DFT results

MoSi2-type PdTi2 [I4/mmm, No. 139] | r2SCAN meta-GGA | elastic-constant Debye temperature T_D: 410.1 K
rhombohedral Al2GaLuS6 [R3m, No. 160] | DFT (PBEsol) | elastic-constant Debye temperature T_D: 272.7 K
orthorhombic In5NP4 [Imm2, No. 44] | PET-MAD-S 1.6 (machine-learned potential) | elastic-constant Debye temperature T_D: 303.2 K
orthorhombic ordered KMg0.5Zn0.5AuSe2 [C222, No. 21] | PET-OMat-S+D3(BJ) (machine-learned potential) | elastic-constant Debye temperature T_D: 123.2 K
triclinic SnCsTe3 [P-1, No. 2] | PET-OMat-S (machine-learned potential) | elastic-constant Debye temperature T_D: 80.63 K
monoclinic ordered Cd0.25Zn0.75S0.75Te0.25 [Cm, No. 8] | DFT (PBEsol) | elastic-constant Debye temperature T_D: 262.8 K
WC-type vanadium(III) nitride [P-6m2, No. 187] | DFT (PBEsol) | elastic-constant Debye temperature T_D: 1066 K [experiment: VN (Fm-3m): Debye temperature = 420 K (calorimetric)]
MgNbGa2 [P4/mmm] | DFT (PBEsol) | elastic-constant Debye temperature T_D: 381.8 K
tetragonal ZnAuTa2 [P4/mmm, No. 123] | DFT (PBEsol) | elastic-constant Debye temperature T_D: 294.8 K
orthorhombic MoHf2VC4 [Pmmm, No. 47] | DFT (PBEsol) | elastic-constant Debye temperature T_D: 638.1 K
monoclinic Sn3CdZnO8 [Cm, No. 8] | DFT (PBEsol) | elastic-constant Debye temperature T_D: 293.5 K
Ba2CaRuSe6 [I4/m] | r2SCAN meta-GGA | elastic-constant Debye temperature T_D: 223.4 K
Na2SrPbI6 [R3] | PBEsol+D3 | elastic-constant Debye temperature T_D: 95.56 K
rhombohedral HgZn6S6Se [R3m, No. 160] | DFT (PBEsol) | elastic-constant Debye temperature T_D: 296.7 K
tetragonal GaIn2Zr [I4/mmm, No. 139] | HSE06 hybrid DFT | elastic-constant Debye temperature T_D: 344.9 K
orthorhombic AgSbSe3 [Cmcm, No. 63] | DFT (PBEsol) | elastic-constant Debye temperature T_D: 172.5 K
trigonal ZrTiY [P3m1, No. 156] | DFT (PBEsol) | elastic-constant Debye temperature T_D: 241.1 K
BaCaOSe [P63mc] | BEEF-vdW | elastic-constant Debye temperature T_D: 228.3 K
RhAg2Ga [P4/mmm] | DFT (PBEsol) | elastic-constant Debye temperature T_D: 318.9 K
tetragonal ordered Ba0.8Ca0.2S [I4/mmm, No. 139] | DFT (PBEsol) | elastic-constant Debye temperature T_D: 272.1 K
orthorhombic SnSi5 [Cmc21, No. 36] | PET-OMAD-S (machine-learned potential) | elastic-constant Debye temperature T_D: 401.5 K
monoclinic ZrSiP2 [Pm, No. 6] | DFT (PBEsol) | elastic-constant Debye temperature T_D: 573.9 K
RbTlO [R3m] | DFT (PBEsol) | elastic-constant Debye temperature T_D: 160.9 K
monoclinic AlZnCuSe3 [Cm, No. 8] | DFT (PBEsol) | elastic-constant Debye temperature T_D: 286.5 K